First-principles data

Calculations on the (1 0 0) surface plane of Co2PdGe2 (P4/mbm) (t_film = 13.6 Å) with DFT (r2SCAN) (remark: doubtful) yield an E_vac − EF of 4.82 eV.
With DFT (LDA), we obtain for the (1 1 0) surface plane of InNbTi2 (Fm-3m) (t_film = 6.9 Å) an E_vac − EF of 4.16 eV.
With hybrid DFT (HSE06), we obtain for the (10-10) surface of Hf5In (P-62m) (4.7 Å film) an E_vac − EF of 3.47 eV.
Calculations on the (100) surface of SrCuNiP2 (I-4m2) (12.0 Å film) with DFT (PBEsol) yield an E_vac − EF of 3.50 eV.
With r2SCAN+SOC, we obtain for the (101) surface of BaRuP (P4/nmm) (11.2 Å film) an E_vac − EF of 3.10 eV.
Calculations on the (1 0 0) surface plane of Fe4Mn3 (I4mm) (t_film = 3.7 Å) with DFT (PBEsol) (remark: doubtful) yield an E_vac − EF of 4.20 eV.
With DFT (r2SCAN), we obtain for a film with its surfaces parallel to the (11-20) planes of Ni2TaP2 (≈15-Å-thick layer with the outermost Ni substituted by Co, indices in the ordered crystal's lattice basis) (remark: doubtful) an E_vac − EF of 4.62 eV.
With DFT (PBEsol), we obtain for the (1 1 0) surface plane of AgNiMg2 (Fm-3m) (t_film = 11.1 Å) an E_vac − EF of 4.07 eV.
With WC, we obtain for the (11-20) surface plane of GaZnAg2Ca4 (R-3m) (t_film = 7.7 Å) an E_vac − EF of 2.44 eV.
With hybrid DFT (HSE06), we obtain for the (0 0 1) surface plane of AlGaHf (P4/nmm) (t_film = 14.0 Å) an E_vac − EF of 4.09 eV.
With vdW-DF-C09, we obtain for the (1 1 0) surface plane of Ti3HfC2N2 (P4mm) (t_film = 4.4 Å) an E_vac − EF of 3.00 eV.
In the lab, Al (Fm-3m) shows a work function of 4.26 eV. Calculations on the (10-11) surface of hcp Al (P63/mmc) (10.9 Å film) with BLYP yield an E_vac − EF of 3.41 eV.